beta-Si3N4, Ge incorporated on the Si sublattice (Ge_{Si}), neutral, 1e20 defects/cm³, averaged over directions by HSE06 (partly with r²SCAN force constants) + T-matrix and Boltzmann transport (remark: the same calculation in r2SCAN missed its lab check; this method makes the pure crystal's conductivity far too high) → kL (T = 300 K, boundary scattering length 20 nm) 19.3 W/mK, kL (T = 300 K, boundary scattering length 100 nm) 38.8 W/mK, kL (T = 300 K, boundary scattering length 1000 nm) 69.7 W/mK
monoclinic ZrO2 in P21/c, F on O's site, threefold O site, charge +1, no free-carrier scattering, 1e20 defects/cm³, averaged over directions by HSE06 (partly with r²SCAN force constants) + T-matrix and Boltzmann transport (remark: the same calculation in r2SCAN missed its lab check on dopants that give free carriers; the defect's scattering is probably a little low; the host's anharmonic force constants fit less well than usual) → kL (T = 300 K, boundary scattering length 20 nm) 4.96 W/mK, kL (T = 300 K, boundary scattering length 100 nm) 7.39 W/mK, kL (T = 300 K, boundary scattering length 1000 nm) 9.87 W/mK
cubic BN, Be incorporated on the B sublattice (Be_{B}), charge -1, no free-carrier scattering, 1e20 defects/cm³ by r²SCAN + T-matrix and Boltzmann transport (remark: this method missed its lab check on dopants that give free carriers) → LTC at 300 K with the defect modelled solely by its mass difference ΔM 809 W/mK
diamond (C), Al interstitial defect (Al_{i}), charge -1, no free-carrier scattering by PBEsol (partly with r²SCAN force constants) + T-matrix and Boltzmann transport (remark: the same calculation in r2SCAN missed its lab check on dopants that give free carriers; from a small supercell, whose images affect the defect strongly) → lattice thermal conductivity at 300 K for a defect concentration of 1 × 10¹⁷ cm⁻³ 2290 W/mK, 300 K lattice thermal conductivity at a defect density of 1E18 cm-3 2100 W/mK, phonon contribution to the thermal conductivity at 300 K with 1 × 10¹⁹ defects per cm³ 1320 W/mK, κL at 300 K with 1 × 10²⁰ defects/cm³ 512 W/mK
3C-SiC, Ir incorporated on the Si sublattice (Ir_{Si}), charge +1, no free-carrier scattering, 1e20 defects/cm³ by r²SCAN + T-matrix and Boltzmann transport (remark: this method missed its lab check on dopants that give free carriers) → LTC at 300 K with the defect modelled solely by its mass difference ΔM 175 W/mK
GaInZnO4 in R3m, rhombohedral, O vacancy, ordered model, (1 Ga + 3 In)-coordinated O site, neutral, averaged over directions by PBEsol (partly with r²SCAN force constants) + T-matrix and Boltzmann transport (remark: the same calculation in r2SCAN missed its lab check; the real, disordered material conducts heat much less well; a lower structure may have been missed; this charge state may not be the stable one) → lattice thermal conductivity at 300 K for a defect concentration of 1 × 10¹⁷ cm⁻³ 23.2 W/mK, 300 K lattice thermal conductivity at a defect density of 1E18 cm-3 22.9 W/mK, phonon contribution to the thermal conductivity at 300 K with 1 × 10¹⁹ defects per cm³ 21.3 W/mK, κL at 300 K with 1 × 10²⁰ defects/cm³ 16.1 W/mK, lattice thermal conductivity (LTC) with 1 × 10^21 defects/cm^3 at T = 300 K 8.55 W/mK
wurtzite GaN, P incorporated on the Ga sublattice (P_{Ga}), charge +2, no free-carrier scattering, 1e20 defects/cm³ by HSE06 (partly with r²SCAN force constants) + T-matrix and Boltzmann transport (remark: the same calculation in r2SCAN missed its lab check on dopants that give free carriers; the defect's scattering is probably a little low) → phonon thermal conductivity normal to the c-axis at 300 K 152 W/mK, lattice contribution to the thermal conductivity in the c direction at 300 K 143 W/mK
zinc-blende BP in F-43m, Ta on B's site, neutral, 2 unpaired electrons by PBEsol (partly with r²SCAN force constants) + T-matrix and Boltzmann transport (remark: the same calculation in r2SCAN missed its lab check; leaves out scattering by the defect's spin or reorientation; rough, as it's largely extrapolated to long waves; from a small supercell, whose images affect the defect strongly) → lattice thermal conductivity (LTC) with 1 × 10^21 defects/cm^3 at T = 300 K 24.5 W/mK